We ran PBE0-1/3 on trigonal CsYCdCl₆ in P312 (remark: without LO-TO splitting) and found that its highest zone-center phonon frequency is 261 cm⁻¹.

We ran hybrid DFT (HSE06) on CaLa2VO6 in R-3 (remark: without LO-TO splitting) and found that its highest zone-center phonon frequency is 705 cm⁻¹.

We ran r²SCAN+rVV10 on PtSiS3 in C2/m (remark: without LO-TO splitting) and found that its highest zone-center phonon frequency is 574 cm⁻¹.

We ran DFT (PBEsol) on tetragonal NbPt in P4/mmm (remark: without LO-TO splitting) and found that its highest zone-center phonon frequency is 193 cm⁻¹.

When tetragonal LaFe₂Ge₂ in I4/mmm is calculated with hybrid DFT (HSE06) (remark: without LO-TO splitting), the highest zone-center phonon frequency is 337 cm⁻¹.

We ran DFT (PBEsol) on rhombohedral ordered ZnSe₀.₅Te₀.₅ in R3̄m (lattice fixed to that of Sn₂SeTe) (remark: doubtful: a control may not isolate what it is meant to, or may not be quite as described; without LO-TO splitting) and found that its highest zone-center phonon frequency is 108 cm⁻¹.

We ran SevenNet-0 (machine-learned potential) on rhombohedral CsNO₃ in R3m (remark: without LO-TO splitting) and found that its highest zone-center phonon frequency is 1334 cm⁻¹.

We ran DFT (r2SCAN) on Mg2CdN2 in C2/m (remark: without LO-TO splitting) and found that its highest zone-center phonon frequency is 633 cm⁻¹.

When monoclinic InAl₃SbAs₃ in Pm (lattice fixed to that of InGa₃SbAs₃) is calculated with DFT (r2SCAN) (remark: without LO-TO splitting), the highest zone-center phonon frequency is 357 cm⁻¹.

We ran DFT (PBEsol) on trigonal TiTaNbC₃ in P3̄m1 (remark: without LO-TO splitting) and found that its highest zone-center phonon frequency is 709 cm⁻¹.

We ran DFT (PBEsol) on cubic NiIn₂ in Fm3̄m (remark: without LO-TO splitting) and found that its highest zone-center phonon frequency is 182 cm⁻¹.

We ran DFT (PBEsol) on cubic BaSrZnAg in F4̄3m (remark: without LO-TO splitting) and found that its highest zone-center phonon frequency is 105 cm⁻¹.